First-principles data

* Al₂O₃ on (0001) GaN, N atom (bonded to 4 Ga at 1.94 to 1.96 Å; 6.2 Å into the GaN from the interface at the N face (000-1) of GaN) in a stack: PBEsol ΔSCF on HSE06 geometries (remark: atoms' shifts narrowly missed their lab check; one small model of the interface; the glass has partly ordered) N 1s binding energy shift relative to the average inside the GaN layer 0.00 eV, nitrogen 1s binding energy shift excluding final-state effects, measured from the average line inside the GaN 0.00 eV, final-state term of ΔEB(N 1s) relative to the mean line in the GaN interior 0.00 eV
* wurtzite AlN in P63mc, B on Al's site next to a vacancy of N, charge -1: r2SCAN (remark: such values missed their lab check, which had only other elements) Al 2p binding energy shift relative to defect-free bulk in the initial-state approximation (single atom 1.8 Å from the defect centre) -0.45 eV, initial-state chemical shift of the Al 2p binding energy with respect to the defect-free host, averaged over 2 atoms located 2.5 Å from the center of the defect -0.28 eV, Al 2p binding energy shift relative to defect-free bulk in the initial-state approximation (single atom 2.7 Å from the defect centre) -0.29 eV, Al 2p binding energy shift relative to defect-free bulk in the initial-state approximation (single atom 2.9 Å from the defect centre) -0.31 eV, Al 2p binding energy shift relative to defect-free bulk in the initial-state approximation (single atom 3.5 Å from the defect centre) -0.23 eV, initial-state Al 2p core-level binding-energy shift relative to the perfect crystal (single atom 3.6 Å from the defect center, lower value of the 2 inequivalent sites at that distance) -0.96 eV
* β-N₄Si₃, point defect Sn_Si, charge -1, spin 1/2, about Cs symmetry, nucleus: N with 2 Si at 1.68 Å and 1 Sn at 2.03 Å, 2.03 Å from the atom with the most spin: DD-PBE0 on HSE06 geometries (remark: this charge is never the stable one) ¹⁴N isotropic hyperfine coupling constant 55.4 MHz, axial part b of the ¹⁴N hyperfine interaction (A∥ = a_iso + 2b) 8.56 MHz, ¹⁴N quadrupole coupling constant e²qQ/h -1.81 MHz, site spin magnetisation (Voronoi-cell integration) 0.164 electrons
* p(2×1)-O/Mo(110) (0.5 ML, threefold hollow), C atom (in C8H10O2Ru; bonded to 3 C and Ru; one of 2 alike) of reacted tricarbonyl(2,3-dimethylbutadiene)ruthenium (split into C8H10O2Ru (on Mo and O) and CO (on Mo)), θ = 0.89 nm⁻²: r2SCAN ΔSCF on r2SCAN+rVV10 geometries (remark: not checked against measurements; other products may be lower) core-level C 1s binding-energy shift (relative to C bonded to 3 C and Ru in gaseous Ru(dmbd)(CO)3, after adding the adsorbate-free surface's work function) -1.06 eV, initial-state part of the C 1s shift (relative to C bonded to 3 C and Ru in gaseous Ru(dmbd)(CO)3, after adding the adsorbate-free surface's work function) 1.08 eV, final-state (screening) part of the C 1s shift (relative to C bonded to 3 C and Ru in gaseous Ru(dmbd)(CO)3, after adding the adsorbate-free surface's work function) -2.14 eV
* second transition state in the aqueous oxidation of the Si-Si bond of Si(OH)3-SiH3 (a cluster model of silicon) by H2O2 with NH3, 3 further explicit waters, etchant at 1 mol/L, its parts already together, multistep oxidation; at this point: Si-O forms, Si-Si breaks, O-O breaks and H transfer: ωB97M-V/SMD//B3LYP-D4 WBI(Si–Si_leaving) 0.66, IAO-derived charge of the silicon center 1.60 e, partial charge on the leaving silicon from intrinsic atomic orbital analysis 0.29 e
* clean Ru(0001) surface, trimethylaluminium adsorbed on a full inhibitor layer of acetic acid (bound by AcOH → C2H3O2* + ½ H2; 7.6 per nm²), less one molecule per cell,, 1.57 nm² supercell, gas pressure 10 Pa: transition-state theory on rev-vdW-DF2//r2SCAN+rVV10 (remark: not checked against measurements; the inhibitors move aside, over an unknown barrier; with estimated vibrations) log₁₀ of the equilibrium fractional surface coverage of the undissociated molecule at 250 °C, reactions excluded -8.6
* α-quartz SiO2 in P3221, Ge on Si's site next to interstitial O, charge -1, spin 1/2, about C1 symmetry, nucleus: Si with 4 O at 1.60 to 1.62 Å, 4.25 Å from the atom with the most spin: DD-PBE0 on HSE06 geometries (remark: the isotropic part lacks core polarization) Fermi-contact hyperfine coupling a for silicon-29 2.32 MHz, ²⁹Si dipolar hyperfine coupling T (A∥ = a_iso + 2T) -0.08 MHz
* GaInO₄Zn in P2/m, Li_Zn-N_O complex, no cation disorder, lowest-energy defect geometry at each charge: DD-r2SCAN (remark: its two charges lie on unlike sites or axes; not checked against measurements) transition level ε(3+/−) measured from the VBM 1.71 eV, pressure coefficient of ε(+3/-1) − EV -21 meV/GPa, pressure coefficient of EC − ε(+3/-1) 44 meV/GPa
* P21/c ZrO₂ with 12.5% of the cations replaced by La, charge-balanced by O vacancies at 3.12% site concentration, zero stress, one Zr₂₈La₄O₆₂ special quasirandom structure (SQS): HSE06 on r2SCAN+rVV10 geometries (remark: not checked against measurements; the polar phase is strongly distorted) shift of the highest occupied level from its position in the polar Pca2_1 phase, using anion alignment -0.11 eV, ΔEC relative to the polar Pca21 phase (aligned at the anions) -0.16 eV
* a-Al₂O₃ with a surface OH coverage of 7.2 per nm², reaction [CH3O3S]* + MoO2Cl2 → Cl* + [CH3O3S]MoO2Cl at a full inhibitor layer of methanesulfonic acid (bound by MeSO3H + OH* → CH3SO3* + H2O; 3.6 per nm²), 1.11 nm² supercell, gas pressure 10 Pa: transition-state theory on HSE06-D3(BJ)//r2SCAN+rVV10 (remark: not checked against measurements; from a constrained structure, not a true saddle; one patch of a glass that a learned potential made; the slab has a lower form; the true top may be higher; with estimated vibrations) Arrhenius activation energy at 400 °C, relative to the adsorbed state 1.21 eV, log10 of the surface reaction rate constant relative to the adsorbed state, k in s⁻¹, T = 400 °C 4.2, decadic logarithm of the reaction probability per incident molecule at 400 °C -7.1
* tetragonal (P42/nmc) Hf₀.₅Zr₀.₅O₂ co-doped with Y on 12.5% and Ce on 6.25% of the cation sites, with compensating vacancies on 3.12% of the O sites, zero stress, one Hf₁₃Zr₁₃Y₄Ce₂O₆₂ special quasirandom structure (SQS): r2SCAN+rVV10 (remark: not checked against measurements; the tetragonal cell is distorted, and is tetragonal only on average; nearer to cubic than to tetragonal) polycrystalline bulk modulus in the Hill approximation 214 GPa, polycrystalline shear modulus in the Hill approximation 87 GPa
* amorphous phase of In-Ga-Zn-O with 1:1:4 cation stoichiometry, Zn atom (bonded to 4 O; 3.50 Å from the defect) at interstitial H (charge -1; as H on metal; nearest metals Zn at 1.7 Å, Zn at 1.7 Å, In at 2.8 Å, Ga at 3.0 Å and Zn at 3.4 Å): r2SCAN (remark: such values missed their lab check; a learned potential made the glass; usually not the lowest form at this charge; the sign means little, as η is near 1) zinc-67 quadrupolar coupling C_Q 21.5 MHz, asymmetry ηQ of the quadrupole coupling tensor 0.97